Computed values

free-standing (010) slab of polar orthorhombic (Pca21) ZrO$_{2}$ with 6 cation layers, polar c axis, 2 NH substituting for O per face in a 27 Å² surface cell by LDA on r2SCAN+rVV10 geometries (remark: not checked against measurements; the bare film is only metastable) -> formation energy per NH replacing one O of the pristine slab, using NH$_{3}$ and producing H$_{2}$O (negative if favorable) 0.774 eV
a free-standing (110) film of 6 cation layers cut from tetragonal (P42/nmc) Hf0.5Zr0.5O2, indexed on a 3.6 × 3.6 × 5.2 Å cell, Hf and Zr in alternate planes, with 1 NH3 taken up on each face per 26 Å² cell by r2SCAN on r2SCAN+rVV10 geometries (remark: not checked against measurements; the bare film is only metastable; it may have no barrier to the lower form; only metastable) -> adsorption energy per NH$_{3}$ relative to the bare film (negative if favorable) -1.148 eV